First-principles data

r2SCAN molecular dynamics run on monolayer of MoS2, with one top S in 16 missing, recoil ejection of S from the surface, individual trajectory of sulfur recoiling perpendicularly outward from the very top of the slab, initial kinetic energy 6.603 eV, 3 S–Mo bonds to the surface, 0 K, 1.40 nm² cell finished: E⊥(S) at t = 8.73 fs = 5.20 eV, E⊥(S) at t = 19.5 fs = 2.96 eV, E⊥(S) at t = 34.84 fs = 1.14 eV, E⊥(S) at t = 54.41 fs = 0.67 eV, E⊥(S) at t = 84.14 fs = 0.44 eV
RPBE//r2SCAN+rVV10 run on bare W(110), reaction Ru(dmbd)(CO)3 → Ru(dmbd)(CO)2* + CO* (dissociative adsorption; dmbd = 2,3-dimethylbutadiene), 1.13 nm² cell (remark: not checked against measurements) finished: E_ads before reaction (negative = bound) = -2.23 eV, overall reaction energy, from the separated reactants to the product = -2.01 eV
rev-vdW-DF2 on r2SCAN+rVV10 geometries run on isolated Ir atom on substrate-free 1H-MoSe2 single layer with a through-thickness Se divacancy, one Se atom missing from each face at the same lateral site (remark: not checked against measurements; leaving the opening costs more) finished: trans-sheet penetration energy barrier measured from the as-landed position = 0.50 eV
LAK on r2SCAN geometries run on melt-quenched amorphous InGaZnO4 (quench rate 270 K/ps), O atom (bonded to 1 In and 3 Zn at 1.96 to 2.22 Å), non-defective cell, melt-quench realization 6 (remark: such values missed their lab check; a learned potential made the glass; the sign means little, as η is near 1) finished: ¹⁷O C_Q = -3.24 MHz
ωB97M-V//ωB97X-D3(BJ) run on gas-phase silylation reaction TaBr5 + SiHCl3 → Ta(SiCl3)Br4 + HBr (remark: not checked against measurements) finished: ΔrH(298 K) = 108.8 kJ mol⁻¹, ΔG_rxn (100 °C, 1 bar) = 116.4 kJ mol⁻¹, ΔG_rxn (200 °C, 1 bar) = 119.0 kJ mol⁻¹, ΔG_rxn (300 °C, 1 bar) = 121.6 kJ mol⁻¹, ΔG_rxn (400 °C, 1 bar) = 124.2 kJ mol⁻¹
DFT (r2SCAN) run on regular Si-Si bonding site near the interface of Si(001) with Si4O5N2, 0.1 Å into the amorphous Si4O5N2 from interface 2, total charge 0, reaction: among the atoms of Si-Si + H2O, a step that breaks Si-Si and O-H and forms Si-H, Si-O and Si-H (remark: one path at one site in one model; a more direct path may be much lower; not checked against measurements) finished: transition-state energy relative to the isolated neutral site and gas-phase H2O = 2.15 eV
rev-vdW-DF2 on r2SCAN+rVV10 geometries run on one H2O molecule on free-standing graphene with a divacancy (remark: r2SCAN+rVV10 missed its lab check on the few such cases measured; bonds of the sheet break open; one such state, which may not be the lowest) finished: energy relative to the free gas (dissociated and chemisorbed) = -4.19 eV
B3LYP-D4/C-PCM run on second intermediate in the cleavage of the Si–O bond of the SiO2 cluster model Si(OSiH3)2Cl-OSiH3 by HF2⁻ in aqueous solution, 3 further explicit waters, etchant at 1 mol/L, associative path; at this point: adduct finished: Si(central)–O(leaving) bond length = 1.854 Å, Si–F distance to the incoming group = 1.625 Å, angle θ between the newly formed bond and the bond to the leaving group (LG) = 88 deg